Relaxed structures from a DFT study of these cases:
- an O vacancy with added NH near the interface of SiO2 on the polar faces of 4H-SiC
- an O vacancy near the interface of SiO2 on the polar faces of 4H-SiC

They can include metastable forms and reference structures, such as a clean host or a free molecule. Learned potentials proposed many of the starting structures, and made any amorphous part.

A periodic cell (C91H9NO62Si120, charge +2), relaxed in r2SCAN:
283
Lattice="11.0972 0 0 -0.4268 11.089 0 -0.8096 0.6209 25.9901" pbc="T T T"
C 4.059 4.627 0.502
C 4.928 1.627 0.638
C 3.17 7.619 0.619
C 7.957 1.029 0.725
C 1.001 5.302 0.69
C 6.158 6.852 0.688
C 8.276 9.016 0.69
C 2.315 10.554 0.745
C 10.851 0.099 0.75
C 1.885 2.38 0.752
C 10.007 3.039 0.767
C 7.027 3.877 0.766
C 9.187 6.047 0.791
C 0.189 8.27 0.792
C 5.301 9.807 0.771
Si 3.627 2.889 1.232
Si 2.773 5.855 1.193
Si 6.588 2.163 1.341
Si 5.738 5.122 1.289
Si 7.848 7.317 1.341
Si 4.878 8.078 1.324
Si 1.897 8.814 1.337
Si 7.029 10.311 1.26
Si 1.454 0.651 1.373
Si 0.586 3.554 1.379
Si 8.728 4.303 1.38
Si -0.238 6.579 1.437
Si 9.977 9.489 1.369
Si 4.03 11.036 1.352
Si 9.627 1.35 1.486
C 2.757 5.837 3.131
C 6.594 2.14 3.228
C 3.62 2.89 3.158
C 5.729 5.102 3.189
C 7.879 7.306 3.223
C 4.88 8.062 3.209
C 1.906 8.798 3.225
C 10.002 9.51 3.25
C 7.035 10.301 3.182
C 4.035 11.027 3.233
C 1.468 0.661 3.252
C 9.602 1.378 3.321
C 0.618 3.606 3.25
C 8.735 4.346 3.252
C -0.22 6.558 3.279
Si 5.309 3.378 3.84
Si 2.343 4.118 3.819
Si 4.453 6.334 3.826
Si 6.59 8.563 3.832
Si 6.169 0.419 3.857
Si 3.185 1.17 3.853
Si 0.206 1.883 3.916
Si 8.295 2.622 3.886
Si 10.438 4.834 3.893
Si 7.436 5.584 3.851
Si 1.5 7.068 3.851
Si 9.578 7.799 3.886
Si 3.608 9.3 3.861
Si 0.619 10.019 3.877
Si 8.724 10.742 3.894
C 6.172 0.407 5.75
C 5.314 3.371 5.74
C 2.344 4.116 5.73
C 7.444 5.586 5.742
C 4.457 6.334 5.727
C 1.494 7.065 5.744
C 6.593 8.556 5.731
C 3.186 1.163 5.755
C 0.201 1.89 5.788
C 8.298 2.622 5.766
C 10.444 4.841 5.768
C 9.587 7.798 5.766
C 3.61 9.294 5.756
C 0.624 10.022 5.771
C 8.727 10.746 5.775
Si 1.486 0.659 6.404
Si 9.581 1.387 6.389
Si 6.588 2.127 6.38
Si 3.615 2.882 6.388
Si 0.642 3.62 6.384
Si 8.729 4.351 6.376
Si 5.733 5.1 6.364
Si 2.766 5.834 6.384
Si -0.213 6.569 6.375
Si 7.868 7.317 6.365
Si 4.888 8.057 6.373
Si 1.911 8.789 6.391
Si 10.015 9.523 6.401
Si 7.018 10.268 6.397
Si 4.04 11.016 6.392
C 5.728 5.105 8.246
C -0.211 6.576 8.25
C 7.864 7.326 8.239
C 1.48 0.666 8.292
C 9.578 1.385 8.261
C 6.582 2.12 8.262
C 3.615 2.88 8.286
C 0.646 3.622 8.263
C 8.732 4.351 8.252
C 2.761 5.836 8.281
C 4.888 8.058 8.267
C 1.909 8.791 8.281
C 10.013 9.53 8.284
C 7.016 10.273 8.288
C 4.036 11.015 8.288
Si 6.995 3.849 8.847
Si 9.166 6.107 8.837
Si 7.877 0.91 8.926
Si 4.886 1.644 8.948
Si 1.914 2.393 8.935
Si 10.042 3.099 8.863
Si 4.037 4.601 8.927
Si 1.057 5.339 8.922
Si 6.168 6.824 8.898
Si 3.193 7.558 8.926
Si 0.202 8.293 8.912
Si 8.3 9.038 8.913
Si 5.312 9.776 8.93
Si 2.336 10.515 8.923
Si -0.66 11.259 8.918
C 10.053 3.089 10.724
C 6.984 3.843 10.696
C 9.162 6.116 10.684
C 7.879 0.918 10.834
C 1.908 2.406 10.838
C 4.039 4.605 10.831
C 1.053 5.339 10.829
C 6.167 6.825 10.792
C 3.194 7.563 10.829
C 0.194 8.291 10.799
C 8.296 9.04 10.805
C 5.31 9.779 10.832
C 2.328 10.52 10.809
C -0.667 11.271 10.807
C 4.881 1.646 10.874
Si 8.726 4.356 11.12
Si 1.47 0.674 11.428
Si 5.768 5.091 11.409
Si -0.26 6.559 11.419
Si 7.879 7.298 11.409
Si 1.894 8.798 11.438
Si 10.011 9.541 11.417
Si 9.584 1.423 11.476
Si 6.604 2.161 11.471
Si 3.6 2.9 11.52
Si 0.603 3.621 11.479
Si 2.763 5.842 11.476
Si 4.9 8.059 11.483
Si 7.018 10.277 11.46
Si 4.02 10.996 11.497
C 8.746 4.327 12.843
C 1.48 0.672 13.28
C 5.82 5.073 13.284
C -0.283 6.528 13.317
C 7.904 7.263 13.301
C 1.88 8.791 13.308
C 10.019 9.553 13.282
C 7.023 10.273 13.342
C 9.587 1.446 13.446
C 6.622 2.17 13.399
C 0.569 3.621 13.425
C 2.786 5.854 13.376
C 4.922 8.049 13.419
C 4.021 10.973 13.412
C 3.586 2.916 13.476
Si 7.637 5.433 13.825
Si 8.355 2.875 13.911
Si 10.196 4.79 13.88
Si 4.556 6.294 13.949
Si 1.421 7.07 13.924
Si 9.596 7.812 13.877
Si 0.618 10.043 13.912
Si 6.168 0.422 13.988
Si 3.165 1.143 13.985
Si 0.228 1.87 14.02
Si 5.349 3.408 13.989
Si 6.663 8.523 13.99
Si 8.729 10.773 13.957
Si 2.247 4.193 14.07
Si 3.556 9.211 14.058
C 8.716 4.405 15.171
H 1.258 7.145 15.369
O 9.538 7.947 15.503
O 6.053 0.422 15.598
O 2.962 1.023 15.611
O 5.516 3.621 15.614
O 4.798 6.157 15.572
O 6.991 8.561 15.617
O 0.673 10.213 15.553
O 8.735 10.519 15.584
O 0.436 1.66 15.673
O 1.988 4.478 15.68
O 3.325 8.932 15.666
Si 1.537 0.545 16.249
Si 8.487 9.009 16.162
H 8.694 4.448 16.257
Si 5.188 4.908 16.549
H 10.416 1.759 17.137
Si 2.397 5.127 17.123
O 2.44 6.742 17.109
Si 3.08 8.238 17.135
Si 6.228 0.736 17.164
O 7.457 1.773 17.309
O 3.877 4.559 17.425
O 6.279 5.278 17.674
O 8.757 8.964 17.726
O 4.893 1.446 17.762
O 4.546 8.168 17.795
O 1.231 11.508 17.845
O 6.088 10.392 17.877
O 10.017 1.518 17.984
O 2.091 9.105 18.078
O 1.499 4.569 18.348
Si 8.602 2.151 18.389
O 8.726 3.774 18.507
Si 5.581 9.055 18.65
O 8.957 6.481 18.698
Si 8.392 7.981 18.955
Si 1.479 10.323 18.955
O 6.78 8.053 19.061
Si 4.568 2.205 19.162
O 3.003 2.587 19.291
Si 5.892 5.033 19.274
O 5.498 3.476 19.428
Si 8.709 5.074 19.477
O 0.057 10.018 19.647
Si 1.892 3.683 19.662
H 4.84 5.927 19.749
O 8.137 1.464 19.782
O 4.848 9.542 19.99
O 7.243 5.224 20.148
O 0.543 2.98 20.221
O 2.5 10.662 20.187
O 4.975 1.152 20.311
O 9.049 8.579 20.293
O 9.817 4.866 20.632
Si 4.055 10.753 20.679
Si 10.082 9.704 20.81
O 2.45 4.64 20.888
Si 8.658 1.172 21.276
Si -0.519 3.597 21.29
O 9.244 10.993 21.309
O 9.515 2.48 21.735
O 1.071 6.71 21.747
O -0.229 9.048 22.077
O 7.35 0.931 22.224
Si 1.651 5.248 22.154
O 4.513 10.652 22.235
O 0.398 4.239 22.501
Si 0.191 7.652 22.726
Si 5.619 11.513 23.062
O 9.961 6.787 23.161
O 2.475 5.495 23.55
O 5.221 1.559 23.839
O 1.127 7.901 24.045
O 8.768 4.45 24.082
O 4.103 3.695 24.214
O 9.759 2.03 24.313
O 5.075 5.983 24.297
O 3.929 8.171 24.261
O 6.684 8.229 24.276
O 2.38 10.107 24.324
O 8.709 10.364 24.326
O 6.154 10.641 24.308
O -0.004 11.233 24.321
O 2.613 1.583 24.363
Si 9.54 5.862 24.405
Si 3.682 5.169 24.6
Si 4.071 2.197 24.738
H 0.782 5.611 24.723
Si 5.318 7.507 24.803
Si 2.435 8.555 24.75
Si 7.314 9.663 24.82
Si 1.495 11.315 24.886
Si 9.629 11.618 24.868
Si 8.776 3.108 25.027
O 7.433 2.125 25.323
N -0.057 5.66 25.292
O 8.569 6.764 25.346
H 0.993 3 25.647
H 6.248 4.485 25.661
H -0.641 8.84 25.687
H 4.462 10.438 25.668

A periodic cell (C91H9NO62Si120, charge +2), relaxed in r2SCAN:
283
Lattice="11.0972 0 0 -0.4268 11.089 0 -0.8096 0.6209 25.9901" pbc="T T T"
C 4.933 1.645 0.636
C 7.937 1.019 0.748
C 1.921 2.338 0.731
C 0.995 5.559 0.68
C 6.163 6.822 0.663
C 3.148 7.588 0.659
C 8.26 9.035 0.701
C 2.331 10.544 0.746
C 10.848 0.123 0.76
C 9.963 3.019 0.768
C 7.024 3.885 0.778
C 4.016 4.62 0.769
C 9.175 6.069 0.822
C 0.171 8.355 0.798
C 5.291 9.795 0.776
Si 3.624 2.861 1.319
Si 0.575 3.443 1.257
Si 5.746 5.117 1.345
Si 4.878 8.065 1.34
Si 7.014 10.309 1.298
Si 1.464 0.626 1.385
Si 6.593 2.171 1.367
Si 8.723 4.32 1.408
Si 2.78 5.864 1.362
Si 7.846 7.326 1.361
Si 1.892 8.825 1.365
Si 9.958 9.533 1.391
Si 4.036 11.034 1.365
Si 9.608 1.337 1.508
Si -0.285 6.7 1.464
C 6.588 2.155 3.241
C 3.614 2.885 3.204
C 0.622 3.665 3.152
C 5.731 5.118 3.222
C 2.746 5.871 3.223
C 7.866 7.326 3.234
C 4.881 8.068 3.216
C 1.899 8.816 3.24
C 7.025 10.316 3.202
C 4.033 11.04 3.237
C 1.468 0.673 3.252
C 9.592 1.394 3.328
C 8.728 4.362 3.263
C -0.232 6.605 3.297
C 9.988 9.536 3.263
Si 2.338 4.131 3.842
Si 6.165 0.433 3.88
Si 3.182 1.169 3.887
Si 0.204 1.905 3.892
Si 8.291 2.639 3.905
Si 5.31 3.388 3.875
Si 10.434 4.867 3.878
Si 7.437 5.603 3.881
Si 4.461 6.353 3.876
Si 1.482 7.1 3.902
Si 9.564 7.827 3.913
Si 6.587 8.578 3.858
Si 3.607 9.311 3.878
Si 0.608 10.036 3.898
Si 8.716 10.758 3.919
C 2.332 4.127 5.736
C 6.586 8.571 5.746
C 6.165 0.422 5.762
C 3.181 1.17 5.771
C 0.201 1.919 5.767
C 8.292 2.639 5.773
C 5.31 3.386 5.759
C 10.445 4.857 5.753
C 7.443 5.603 5.757
C 4.457 6.35 5.755
C 1.483 7.087 5.771
C 9.576 7.817 5.78
C 3.606 9.306 5.764
C 0.614 10.039 5.779
C 8.719 10.764 5.786
Si 1.477 0.678 6.412
Si 9.576 1.406 6.394
Si 6.583 2.142 6.399
Si 3.608 2.893 6.404
Si 0.634 3.639 6.393
Si 8.728 4.367 6.386
Si 5.732 5.116 6.389
Si 2.757 5.851 6.403
Si -0.225 6.587 6.391
Si 7.859 7.334 6.388
Si 4.884 8.075 6.399
Si 1.903 8.811 6.413
Si 10.005 9.541 6.421
Si 7.011 10.284 6.417
Si 4.035 11.027 6.412
C 1.472 0.678 8.293
C 9.578 1.398 8.259
C 6.581 2.132 8.271
C 3.611 2.89 8.291
C 0.639 3.634 8.261
C 8.731 4.364 8.253
C 5.727 5.117 8.259
C 2.756 5.846 8.288
C -0.22 6.587 8.256
C 7.858 7.338 8.253
C 4.886 8.072 8.28
C 1.903 8.806 8.29
C 10.008 9.541 8.294
C 7.012 10.285 8.299
C 4.033 11.024 8.297
Si 9.158 6.119 8.848
Si 7.874 0.923 8.933
Si 1.906 2.406 8.937
Si 10.035 3.112 8.864
Si 6.992 3.862 8.857
Si 4.033 4.612 8.933
Si 1.047 5.352 8.925
Si 6.162 6.837 8.914
Si 3.187 7.575 8.932
Si 0.194 8.307 8.92
Si 8.294 9.051 8.926
Si 5.307 9.79 8.946
Si 2.328 10.531 8.933
Si -0.667 11.272 8.926
Si 4.882 1.655 8.956
C 10.045 3.097 10.719
C 6.983 3.851 10.703
C 9.158 6.122 10.692
C 7.878 0.925 10.839
C 1.905 2.411 10.834
C 4.038 4.61 10.83
C 1.047 5.346 10.824
C 6.163 6.833 10.805
C 3.192 7.576 10.827
C 0.191 8.298 10.805
C 8.294 9.047 10.814
C 5.308 9.787 10.844
C 2.325 10.529 10.815
C -0.67 11.277 10.812
C 4.881 1.65 10.876
Si 8.729 4.357 11.125
Si 1.47 0.678 11.428
Si 5.769 5.094 11.412
Si -0.26 6.563 11.417
Si 7.88 7.301 11.416
Si 1.896 8.803 11.438
Si 10.011 9.545 11.42
Si 9.585 1.428 11.474
Si 6.605 2.166 11.471
Si 3.602 2.898 11.505
Si 0.597 3.622 11.462
Si 2.764 5.851 11.453
Si 4.899 8.064 11.488
Si 7.02 10.281 11.463
Si 4.019 11 11.502
C 8.736 4.338 12.847
C 1.475 0.674 13.284
C 5.813 5.079 13.294
C 2.786 5.864 13.341
C -0.287 6.533 13.317
C 7.899 7.271 13.311
C 1.878 8.795 13.311
C 10.014 9.557 13.288
C 7.021 10.278 13.348
C 9.583 1.452 13.449
C 6.617 2.175 13.405
C 0.561 3.62 13.402
C 4.916 8.055 13.431
C 4.017 10.978 13.425
C 3.585 2.912 13.455
Si 7.636 5.437 13.826
Si 8.355 2.877 13.906
Si 10.197 4.79 13.869
Si 4.547 6.297 13.938
Si 1.423 7.067 13.903
Si 9.595 7.814 13.878
Si 0.616 10.041 13.906
Si 6.169 0.424 13.982
Si 3.159 1.145 13.985
Si 0.226 1.873 14.008
Si 5.341 3.41 13.979
Si 2.256 4.19 13.986
Si 6.66 8.526 13.992
Si 8.728 10.777 13.956
Si 3.552 9.212 14.064
C 8.723 4.404 15.172
H 1.275 7.133 15.351
O 9.538 7.949 15.511
O 6.073 0.413 15.599
O 2.95 1.025 15.621
O 5.474 3.617 15.618
O 2.031 4.489 15.581
O 4.752 6.157 15.576
O 6.985 8.566 15.627
O 0.669 10.203 15.553
O 8.733 10.522 15.591
O 0.426 1.655 15.672
O 3.32 8.927 15.686
Si 1.522 0.535 16.244
Si 8.485 9.011 16.16
H 8.709 4.446 16.258
Si 5.141 4.904 16.54
Si 2.357 5.123 17.021
H 10.391 1.715 17.062
O 2.396 6.735 17.131
Si 3.053 8.228 17.142
Si 6.225 0.732 17.156
O 7.447 1.77 17.344
O 3.826 4.577 17.434
O 4.891 1.462 17.733
O 6.238 5.263 17.674
O 8.745 8.965 17.735
O 10.024 1.516 17.938
O 4.505 8.17 17.851
O 6.054 10.398 17.903
O 1.186 11.471 17.852
O 1.332 4.415 18.058
O 2.061 9.08 18.105
Si 8.625 2.146 18.378
O 8.739 3.77 18.511
O 8.929 6.482 18.726
Si 5.558 9.061 18.677
Si 8.376 7.991 18.964
Si 1.462 10.306 18.971
Si 4.517 2.211 19.114
O 6.764 8.061 19.084
O 2.929 2.519 19.175
Si 5.859 5.042 19.265
Si 1.772 3.604 19.382
O 5.376 3.515 19.463
Si 8.693 5.064 19.479
O 8.207 1.476 19.8
H 4.861 5.98 19.777
O 0.081 9.984 19.751
O 4.87 9.563 20.047
O 0.479 2.932 20.085
O 7.219 5.177 20.149
O 2.503 10.663 20.191
O 4.94 1.187 20.289
O 9.036 8.572 20.316
O 2.334 4.761 20.412
O 9.808 4.857 20.641
Si 4.052 10.787 20.685
Si 10.073 9.668 20.879
Si -0.479 3.582 21.225
Si 8.707 1.184 21.294
O 9.25 10.975 21.37
O 0.975 6.776 21.598
Si 1.662 5.331 21.737
O 9.594 2.473 21.768
O 7.376 0.998 22.233
O -0.326 8.986 22.203
O 0.585 4.248 22.321
O 4.503 10.755 22.259
O 2.966 5.642 22.726
Si 0.185 7.579 22.762
Si 5.632 11.61 23.059
O 10.079 6.632 23.322
Si 4.137 5.175 23.624
O 5.269 1.74 23.789
O 5.412 6 24.03
O 1.209 7.692 24.034
O 8.764 4.411 24.119
O 3.956 3.767 24.22
O 2.696 1.491 24.336
O 9.767 2.027 24.324
O 3.899 7.95 24.279
O 6.667 8.329 24.255
O 2.35 9.984 24.341
O 8.7 10.402 24.334
O 6.132 10.737 24.324
O 0.019 11.237 24.334
Si 9.534 5.782 24.56
Si 4.082 2.213 24.753
Si 5.384 7.509 24.797
Si 2.428 8.438 24.792
Si 7.292 9.748 24.84
Si 1.524 11.251 24.893
Si 9.65 11.624 24.886
Si 8.746 3.059 25.042
O 7.411 2.094 25.334
O 8.511 6.761 25.358
H 1.097 2.923 25.626
N -0.148 5.415 25.633
H 6.245 4.498 25.675
H 3.091 5.277 25.668
H -0.669 8.91 25.694
H 4.465 10.434 25.673

A periodic cell (C91H9NO62Si120, charge +4), relaxed in r2SCAN:
283
Lattice="11.0972 0 0 -0.4268 11.089 0 -0.8096 0.6209 25.9901" pbc="T T T"
C 4.93 1.649 0.632
C 7.935 1.021 0.743
C 1.92 2.34 0.725
C 0.992 5.563 0.672
C 6.162 6.823 0.656
C 3.147 7.591 0.653
C 8.259 9.038 0.698
C 2.33 10.547 0.739
C 10.847 0.126 0.755
C 9.958 3.02 0.763
C 7.021 3.887 0.774
C 4.013 4.621 0.768
C 9.175 6.07 0.816
C 0.17 8.36 0.793
C 5.289 9.797 0.772
Si 0.572 3.444 1.241
Si 3.622 2.863 1.31
Si 5.744 5.12 1.334
Si 7.843 7.33 1.35
Si 4.878 8.066 1.327
Si 7.013 10.311 1.285
Si 1.462 0.628 1.373
Si 6.589 2.173 1.356
Si 8.72 4.321 1.398
Si 2.781 5.869 1.352
Si 1.893 8.829 1.352
Si 9.955 9.537 1.381
Si 4.033 11.037 1.353
Si 9.606 1.339 1.498
Si -0.288 6.709 1.455
C 0.62 3.665 3.147
C 1.466 0.676 3.249
C 6.586 2.157 3.238
C 3.611 2.886 3.202
C 5.73 5.119 3.219
C 2.744 5.873 3.218
C 7.865 7.328 3.23
C 4.88 8.069 3.211
C 1.898 8.818 3.236
C 7.024 10.317 3.198
C 4.032 11.042 3.233
C 9.591 1.396 3.325
C 8.726 4.364 3.259
C -0.233 6.607 3.292
C 9.987 9.538 3.26
Si 2.335 4.133 3.829
Si 6.585 8.581 3.845
Si 6.163 0.435 3.868
Si 3.18 1.171 3.875
Si 0.203 1.909 3.88
Si 8.289 2.641 3.893
Si 5.307 3.39 3.863
Si 10.433 4.869 3.864
Si 7.435 5.605 3.869
Si 4.46 6.355 3.864
Si 1.481 7.104 3.89
Si 9.561 7.83 3.901
Si 3.605 9.313 3.865
Si 0.607 10.039 3.886
Si 8.714 10.762 3.908
C 2.331 4.127 5.734
C 10.444 4.858 5.749
C 6.586 8.572 5.741
C 6.165 0.423 5.758
C 3.181 1.17 5.768
C 0.2 1.92 5.765
C 8.291 2.64 5.77
C 5.309 3.386 5.756
C 7.442 5.604 5.754
C 4.456 6.351 5.751
C 1.483 7.088 5.768
C 9.576 7.819 5.777
C 3.606 9.307 5.76
C 0.615 10.04 5.776
C 8.719 10.765 5.785
Si 1.477 0.678 6.401
Si 9.577 1.408 6.383
Si 6.583 2.141 6.387
Si 3.608 2.893 6.393
Si 0.632 3.639 6.383
Si 8.728 4.368 6.372
Si 5.732 5.115 6.377
Si 2.757 5.851 6.39
Si -0.224 6.587 6.378
Si 7.86 7.335 6.375
Si 4.884 8.075 6.386
Si 1.904 8.811 6.4
Si 10.007 9.542 6.409
Si 7.012 10.284 6.405
Si 4.036 11.027 6.4
C 7.857 7.34 8.249
C 1.472 0.68 8.292
C 9.577 1.399 8.261
C 6.58 2.131 8.269
C 3.61 2.891 8.29
C 0.638 3.635 8.263
C 8.729 4.365 8.252
C 5.726 5.118 8.255
C 2.756 5.848 8.285
C -0.219 6.588 8.253
C 4.885 8.073 8.277
C 1.904 8.807 8.287
C 10.007 9.543 8.291
C 7.011 10.286 8.296
C 4.032 11.025 8.295
Si 9.161 6.119 8.841
Si 7.876 0.919 8.93
Si 1.909 2.403 8.934
Si 10.036 3.112 8.863
Si 6.992 3.859 8.85
Si 4.035 4.61 8.929
Si 1.052 5.351 8.921
Si 6.163 6.835 8.907
Si 3.19 7.573 8.927
Si 0.199 8.305 8.915
Si 8.297 9.049 8.921
Si 5.309 9.787 8.941
Si 2.332 10.528 8.928
Si -0.663 11.271 8.923
Si 4.884 1.651 8.952
C 10.047 3.094 10.729
C 6.978 3.851 10.7
C 9.157 6.126 10.688
C 7.877 0.926 10.84
C 1.904 2.413 10.835
C 4.037 4.612 10.829
C 1.048 5.347 10.825
C 6.162 6.835 10.801
C 3.192 7.578 10.826
C 0.19 8.3 10.804
C 8.292 9.048 10.812
C 5.307 9.789 10.842
C 2.324 10.53 10.815
C -0.672 11.28 10.813
C 4.879 1.651 10.877
Si 8.711 4.373 11.124
Si 1.464 0.686 11.436
Si 5.76 5.103 11.416
Si -0.267 6.569 11.424
Si 7.871 7.31 11.42
Si 1.889 8.81 11.446
Si 10.004 9.551 11.428
Si 9.577 1.431 11.491
Si 6.599 2.171 11.481
Si 3.598 2.905 11.518
Si 0.594 3.629 11.476
Si 2.76 5.858 11.462
Si 4.893 8.071 11.496
Si 7.013 10.287 11.471
Si 4.014 11.005 11.512
C 8.756 4.316 12.847
C 1.48 0.672 13.286
C 5.825 5.072 13.291
C 2.793 5.863 13.344
C -0.283 6.528 13.32
C 7.907 7.26 13.308
C 1.881 8.792 13.314
C 10.018 9.552 13.29
C 6.621 2.171 13.409
C 0.569 3.616 13.405
C 4.923 8.051 13.43
C 7.025 10.272 13.351
C 4.019 10.973 13.429
C 9.588 1.444 13.456
C 3.59 2.911 13.461
Si 7.636 5.437 13.84
Si 8.351 2.876 13.927
Si 10.198 4.793 13.887
Si 1.423 7.069 13.923
Si 9.595 7.815 13.894
Si 0.615 10.045 13.924
Si 6.167 0.423 14.005
Si 3.159 1.146 14.005
Si 0.228 1.873 14.032
Si 5.342 3.412 14.001
Si 2.256 4.195 14.008
Si 4.549 6.298 13.955
Si 6.66 8.527 14.009
Si 8.726 10.774 13.979
Si 3.55 9.211 14.088
C 8.715 4.412 15.176
H 1.269 7.136 15.368
O 9.537 7.945 15.518
O 6.074 0.406 15.61
O 2.95 1.019 15.63
O 5.487 3.626 15.625
O 2.014 4.502 15.586
O 4.769 6.156 15.578
O 6.991 8.557 15.63
O 0.666 10.208 15.56
O 8.734 10.512 15.601
O 0.437 1.659 15.679
O 3.315 8.915 15.692
Si 8.485 9.004 16.188
Si 1.524 0.533 16.273
H 8.694 4.456 16.262
Si 5.143 4.908 16.565
Si 2.346 5.121 17.042
H 10.411 1.759 17.105
O 2.391 6.733 17.127
Si 6.236 0.723 17.178
Si 3.053 8.225 17.168
O 7.465 1.755 17.334
O 3.818 4.572 17.427
O 4.902 1.457 17.738
O 6.238 5.269 17.689
O 8.746 8.956 17.753
O 4.51 8.163 17.851
O 6.064 10.38 17.901
O 1.186 11.469 17.869
O 10.028 1.507 17.956
O 1.321 4.397 18.058
O 2.059 9.085 18.109
Si 8.627 2.143 18.39
O 8.738 3.769 18.494
O 8.93 6.474 18.725
Si 5.56 9.052 18.692
Si 8.376 7.978 18.987
Si 1.457 10.3 18.996
Si 4.519 2.204 19.122
O 6.764 8.05 19.092
O 2.933 2.513 19.161
Si 5.87 5.036 19.289
Si 1.772 3.59 19.389
O 5.379 3.51 19.458
Si 8.704 5.054 19.481
O 8.196 1.479 19.806
H 4.869 5.971 19.8
O 0.07 9.975 19.753
O 4.861 9.56 20.05
O 0.486 2.91 20.093
O 7.233 5.163 20.159
O 2.497 10.657 20.209
O 4.938 1.18 20.294
O 9.035 8.56 20.334
O 2.332 4.76 20.398
O 9.826 4.844 20.631
Si 4.048 10.782 20.699
Si 10.068 9.665 20.892
Si -0.468 3.571 21.231
Si 8.705 1.183 21.3
O 9.243 10.972 21.371
O 0.978 6.776 21.592
Si 1.668 5.331 21.727
O 9.595 2.47 21.771
O 7.375 0.999 22.24
O -0.321 8.988 22.211
O 0.597 4.246 22.32
O 4.504 10.75 22.268
O 2.984 5.645 22.7
Si 0.19 7.577 22.757
Si 5.631 11.613 23.063
O 10.081 6.628 23.316
Si 4.153 5.171 23.595
O 5.269 1.747 23.787
O 5.42 6 24.021
O 1.211 7.684 24.034
O 8.753 4.414 24.116
O 3.954 3.779 24.224
O 2.693 1.498 24.333
O 9.764 2.031 24.321
O 3.902 7.952 24.274
O 6.673 8.329 24.252
O 2.35 9.985 24.336
O 8.7 10.402 24.332
O 6.129 10.742 24.333
O 0.017 11.239 24.329
Si 9.527 5.782 24.547
Si 4.079 2.221 24.742
Si 5.386 7.509 24.783
Si 2.429 8.438 24.779
Si 7.292 9.75 24.831
Si 1.524 11.254 24.88
Si 9.649 11.626 24.875
Si 8.739 3.06 25.032
O 7.406 2.094 25.333
O 8.516 6.764 25.359
H 1.099 2.923 25.62
N -0.158 5.415 25.638
H 6.242 4.501 25.67
H 3.093 5.273 25.668
H -0.67 8.915 25.688
H 4.463 10.436 25.668
